α-aluminum oxide, defect pair of Cl incorporated on the O sublattice and Y incorporated on the Al sublattice by PBE0 → transition level above valence band (+2/+1) 0.66 eV
L21 MgNi2Sn, (110) slab, terminated by MgNi2Sn over MgNi2Sn by DFT-r2SCAN → outer atoms move out from slab middle (Mg) 0.16 Å, outer atoms move out from slab middle (Ni) -0.20 Å, outer atoms move out from slab middle (Sn) 0.14 Å
WMoSe4 in P-6m2, N on Se's site, site 2h at 1/3 2/3 0.13 by r2SCAN+rVV10 with HSE06 band edges → transition level above valence band (0/-1) 0.43 eV, transition level below conduction band (0/-1) 0.99 eV
zinc-blende gallium arsenide, defect pair of Be incorporated on the Ga sublattice and Te incorporated on the As sublattice by DFT-r2SCAN → lowest energy found relative to the nearest pair (charge 0, 4.7 Å apart) 0.22 eV